Simulation summary

spinel LiO4V2, starting from the Imma phase
functional: MACE-MPA-0 (machine-learned potential)
energy relative to the P21/m structure: -55.86 meV/atom